TASK gives Zr3VIn2C2 in P3m1 an electronic density of states near the Fermi level (within about 0.2 eV) of 0.347 states/eV per atom.